Calculated properties

Calculations on orthorhombic Ba2Sc2O5 in Ima2 with r2SCAN yield a bulk over shear modulus of 2.13, a longitudinal sound speed of 5.90 km/s, a transverse sound speed of 3.17 km/s, a mean sound speed of 3.54 km/s, a Debye temperature of 416 K and a minimum lattice thermal conductivity of 1.1 W/(m K).
With r2SCAN, we obtain for YPtZn in Pnma an elastic constant (C44) of 57.6 GPa, an elastic constant (C55) of 25.1 GPa and an elastic constant (C66) of 32.0 GPa.
Calculations on monoclinic Rb2LiRuBr6 in C2/m with r²SCAN+rVV10 shifted to the HSE06 gap yield a refractive index at 589 nm (nearly perpendicular to the ab plane) of 2.03, a refractive index at 589 nm (at 4° from a) of 2.09 and a refractive index at 589 nm (along b) of 2.39.
Calculations on C20H22Br2I2N8O4S2 in P-1 with r²SCAN+rVV10 yield an electron density of states mass of 7.7 m_e, an effective density of conduction states at 300 K of 5.3e+20 per cm³, a distance to the next conduction band of 0.09 eV, a hole mass of 16 m_e, a hole density of states mass of 10 m_e and an effective density of valence states at 300 K of 8.2e+20 per cm³.